Simulation summary

Calculations on an O atom (neighbours Zn at 1.87 Å (which has 4 O), Zn at 1.89 Å (4 O), Zn at 1.89 Å (4 O)) in amorphous In-Zn-O with In:Zn = 1:5 (defect-free, quenched sample 1, rearranged to a lower form, 1 eV broadening, energy scale calibrated to ZnO's measured peak) with r2SCAN with half a core hole (remark: such values missed their lab check; a learned potential made the glass) yield a rising-edge energy at 0.25 Mb in the O K-edge absorption spectrum of 531.46 eV, an O K-edge XAS centroid (528–548 eV) of 538.99 eV, an energy of the 1st of 4 peaks in the oxygen K-edge X-ray absorption spectrum of 535.5 eV, an O K-edge absorption peak energy (2nd of 4 peaks) of 537.7 eV, an O K-edge XANES peak position (peak 3 of 4) of 542.0 eV and an O K-edge NEXAFS peak position (4th of 4) of 545.2 eV.
With DFT (r2SCAN), we obtain for an O vacancy with added H and F near the interface of orthorhombic Hf0.5Zr0.5O2(100) on amorphous SiO2 (0.3 Å into the orthorhombic Hf0.5Zr0.5O2 from interface 1) (remark: one site in one model; a metastable level in HSE06; the same calculation in HSE06 missed its lab check) a (+2/+1) charge transition level above the VBM of orthorhombic Hf0.5Zr0.5O2 of 4.02 eV, a (+1/0) charge transition level above the VBM of orthorhombic Hf0.5Zr0.5O2 of 1.45 eV, a (0/-1) charge transition level above the VBM of orthorhombic Hf0.5Zr0.5O2 of 4.34 eV and a (-1/-2) charge transition level above the VBM of orthorhombic Hf0.5Zr0.5O2 of 4.17 eV.
With RPBE on r2SCAN geometries, we obtain for substitutional Pt on the Ru site in amorphous Ru72B28 (mean over sites) (remark: the same calculation in r2SCAN missed its lab check; a learned potential made the glass; some hops differ from the host atom's; sites were chosen for an easy hop of the host's atom) an activation energy of the vacancy hop relative to that of Ru itself (difference in barriers minus vacancy binding) of -0.48 eV.
With hybrid DFT (HSE06), we obtain for a Si vacancy near the interface of HfO2/SiO2 on Si(001) (4.4 Å into the Si from interface 1, the upper (001) face of Si against SiO2, at a site bonded to 4 Si) (remark: one site in one model; a nearby site is lower; a lower state of another sort isn't counted; the defect moves or rebonds away from this site; this method missed its lab check; includes rebonding) an energy level above the valence band of silicon for a vertical change of charge state from -1 to -2 of 1.18 eV, an energy gained by relaxing the defect in charge state -2 from the geometry of charge state -1 of 0.21 eV, an energy level above the valence band of silicon for a vertical change of charge state from -2 to -1 of 0.74 eV, an energy gained by relaxing the defect in charge state -1 from the geometry of charge state -2 of 0.23 eV and a ΔQ between the relaxed geometries of charge states -1 and -2 of 8.3 amu^½ Å.